Computed values

beta-Ga2O3 (C2/m), Mg on Ga's site next to S on O's site, charge +3, on the O site with 3 Ga at 1.84 to 1.94 Å and the Ga site with 6 O at 1.94 to 2.07 Å, atom: Mg with 5 O at 1.93 to 2.20 Å and 1 S at 2.50 Å, part of the defect; HSE06 ΔSCF on r²SCAN geometries (remark: such values missed their lab check, which had only other elements; the frozen core may make Mg's shifts 10 to 20% too large); Mg 2p XPS chemical shift vs. Mg on the Ga site (q = -1) 2.15 eV
zinc-blende GaP (F-43m), Mg on Ga's site next to a vacancy of P, charge -2, atom: Mg with 3 P at 2.52 to 2.62 Å and 1 Ga at 2.87 Å, part of the defect; PBEsol ΔSCF on r²SCAN geometries (remark: such values missed their lab check, which had only other elements; one k-point can split like atoms by about 0.3 eV; the frozen core may make Mg's shifts 10 to 20% too large); Mg 2p XPS chemical shift vs. Mg on the Ga site (q = -1) 0.47 eV
monoclinic O2Zr, complex formed by Mg replacing Zr and Nb replacing Zr (MgZr–NbZr), charge -1, atom: Mg with 7 O at 2.08 to 2.48 Å, part of the defect; PBEsol ΔSCF on r²SCAN geometries (remark: such values missed their lab check, which had only other elements; the frozen core may make Mg's shifts 10 to 20% too large); Mg 2p XPS chemical shift vs. Mg on the Zr site (q = -2) 0.28 eV
MgO (Fm-3m), Co on Mg's site, charge +1, atom: Mg with 6 O at 2.08 to 2.25 Å, 4.2 Å from the defect; r²SCAN ΔSCF (remark: such values missed their lab check, which had only other elements; the ground state's spin is unsure; the frozen core may make Mg's shifts 10 to 20% too large); Mg 2p core-level shift (CLS) referenced to the ideal bulk crystal 0.46 eV; Mg 2p BE shift due to initial-state effects, relative to the perfect lattice 0.49 eV; final-state term of the Mg 2p CLS (referenced to the defect-free bulk) -0.03 eV